{"formula": "Al3Hf", "sg": "I4/mmm, No. 139", "case": "suspended (112)-oriented film, 3.05 nm in thickness,, D022 structure, 13 atomic layers", "xc": "r²SCAN", "remark": "this method missed its lab check on elements' work functions", "work function Φ [eV]": 4.04}
{"formula": "one Cs adatom on free-standing monolayer h-BN with a Stone-Wales defect", "case": "at the transition state for passing through", "xc": "r2SCAN+rVV10", "remark": "the atom heals the defect", "deformation energy, E_def, of the 2D sheet [eV]": 7.03}
{"formula": "the aqueous oxidation of the Si-C bond of Si(OH)F2-CH3 (a cluster model of a low-k organosilicate) by H2O2", "case": "3 further explicit waters, etchant at 1 mol/L, multistep oxidation", "xc": "r2SCAN-D4/SMD//B3LYP-D4", "remark": "this method missed its lab check", "ΔG‡(25 °C, largest rise from reactants or any earlier minimum) [kJ mol⁻¹]": 87.9, "per-bond log10 TST rate (rate in s⁻¹) for 1 M etchant at T = 25 °C": -2.6}
{"formula": "alpha-Al2O3", "sg": "R-3c, No. 167", "case": "Ca replacing Al (Ca_Al), charge 0, spin 1/2, about C1 symmetry, nucleus: Al with 6 O at 1.84 to 2.00 Å, 1.87 Å from the atom with the most spin", "xc": "HSE", "site spin magnetisation (Voronoi-cell integration) [electrons]": -0.002, "integrated s spin density inside the atomic PAW sphere [electrons]": -0.001, "p contribution to the site's PAW-sphere spin magnetisation [electrons]": -0.002}
{"formula": "SnF4 (001)", "case": "reaction Sn* + F* + Hacnac(g) → Sn(acnac)* + HF(g) (acnac = 4-iminopent-2-en-2-olate) at a top Sn atom (originally bonded to 6 F), 1.65 nm² cell", "xc": "HSE06-D3(BJ)//r2SCAN+rVV10", "remark": "not checked against measurements", "ligand uptake energy (negative = exothermic) [eV]": -0.76}
{"formula": "W", "sg": "Pm-3n, No. 223", "case": "iron impurity atoms dissolved", "xc": "optB86b-vdW on r2SCAN geometries", "remark": "the same calculation in r2SCAN missed its lab check", "equilibrium interstitial diffusion activation energy Q, measured from its lowest-energy site [eV]": 4.81}
{"formula": "amorphous Ga-Zn oxide (Ga:Zn = 1:1)", "case": "Ga atom (with a share of the trapped electrons; neighbours O at 1.85, 1.99 and 2.05 Å; nearest metal Zn at 2.36 Å; 2.46 Å from the defect) at interstitial H (charge -1; as a hydroxyl; nearest metals Ga at 2.5 Å, Ga at 2.6 Å, Zn at 2.6 Å, Zn at 2.9 Å and Zn at 3.4 Å)", "xc": "r²SCAN", "remark": "not checked against measurements; a learned potential made the glass; metals trap two of the electrons; includes a lasting rearrangement of the glass; without the cell's charged background, about 0.2 eV higher per unit of positive charge; with the core hole its sign may differ", "initial-state contribution to the Ga 1s binding energy shift from the average over Ga atoms in the defect-free film [eV]": -0.26, "ΔEB(Ga 1s, initial state) with respect to the same site in the defect-free cell [eV]": -0.08}
{"formula": "a-In-Zn-O (cation ratio In:Zn = 1:2)", "case": "In atom (bonded to 5 O; 3.13 Å from the defect) at an O vacancy with two H 4.3 Å away (charge 0; as two H on metals; the missing O was bonded to 4 In; the metals nearest to the vacant site are In at 2.2 Å, In at 2.7 Å, In at 2.7 Å, In at 2.9 Å and Zn at 3.0 Å)", "xc": "r²SCAN", "remark": "such values missed their lab check, which had only other elements; a learned potential made the glass; includes a lasting rearrangement of the glass", "¹¹⁵In C_Q [MHz]": -314, "quadrupolar asymmetry": 0.45}